Calculations on rhombohedral AsSbSTe2 (R3m, no. 160) with PBE+D3(BJ) yield a mean atomic volume of 26 Å^3/atom.